Calculated properties

At the MGGAC level, Ag substituting for Ru (site 3 of 4) in Ru7Rh2Pt in P-6m2 (4.76% Ag) shows a density of states within about 0.4 eV of the Fermi level of 1.026 states/eV per atom.

At the DFT-PBEsol level, a neutral native yttrium interstitial in cubic YGa3 intermetallic in Pm-3m (32-atom simulation cell, Y-rich chemical potentials) shows a formation energy of 0.38 eV.

At the DFT (LDA) level, trigonal GeS2Se4Sn2 in P3m1 shows a calculated gap between filled and empty levels of 0.046 eV.

According to r2SCAN+D3(BJ)-ATM, bismuth incorporated on the titanium sublattice (site 2 of 3) in trigonal Ti10Ga6N (titanium gallium nitride) in P-31m (1/20 substitution) has a density of states within about 0.4 eV of the Fermi level of 0.765 states/eV per atom.

At the DFT-PBEsol level, a film, in (110) orientation, of GdAl intermetallic (~8 Å thick, outermost Al replaced by Ga) shows a mean distance to the nearest neighbour of 3.084 Å, a height between the outermost atoms of 5.180 Å and a distance from a replaced site to the nearest atom of the rest of the film of 3.065 Å.

At the DFT-PBEsol level, indium incorporated on the palladium sublattice (site 1 of 4) in tetragonal Pd9CuSn2 intermetallic in P4/mmm (1/18 substitution) shows a density of states within about 0.4 eV of the Fermi level of 0.668 states/eV per atom.

According to DFT-r2SCAN, nickel incorporated on the silver sublattice in trigonal LaAgCdP2 (lanthanum silver cadmium phosphide) in P3m1 (1/9 substitution) has a net spin moment of the cell of 1 μB and a largest spin moment on one atom of 0.600 μB.

According to optB88-vdW, the (001) surface of TaNb2O6 in P42/mnm (8.7 Å film) has a density of states within about 0.2 eV of the Fermi level of 0.431 states/eV per atom.

According to DFT-PBEsol, silicon incorporated on the indium sublattice in cubic Sr3InO (strontium indium oxide) in Pm-3m (1/7 substitution) has a substitution energy of -0.05 eV.

At the DFT-PBEsol level, bismuth incorporated on the tellurium sublattice (next to 2 Ge, 3 In and 1 Sn) in monoclinic GeIn2SnTe4 in P2/m (Bi doping level: 4.17%) shows a density of states within about 0.4 eV of the Fermi level of 0.401 states/eV per atom.

According to DFT-PBEsol, bismuth incorporated on the germanium sublattice in trigonal tantalum digermanide in P3_212 (1/18 substitution) has a density of states within about 0.4 eV of the Fermi level of 0.330 states/eV per atom.

According to DFT-PBEsol, a neutral As vacancy in zinc-blende InAs in F-43m (32-atom cell, In-rich) has a formation energy of 2.19 eV.

At the DFT-HSE06 level, a film, in (110) orientation, of Ba3Ga2 intermetallic (~12 Å thick, outermost Ba replaced by Sr) shows a calculated band gap of 0.00 eV.

At the DFT-r2SCAN level, the (110) surface of cubic IrRhZnAl intermetallic in F-43m (film thickness 10.5 Å) shows a work function of 4.81 eV.

At the DFT-PBEsol level, tetragonal Fe3Pt2Pd intermetallic in P4/mmm (remark: without LO-TO splitting) shows a highest zone-center phonon of 263 cm-1.

According to DFT-HSE06, a neutral molybdenum-on-tungsten antisite defect in cubic WMo3 intermetallic in Pm-3n (cell size N_atoms = 32) has a density of states within about 0.4 eV of the Fermi level of 0.409 states/eV per atom.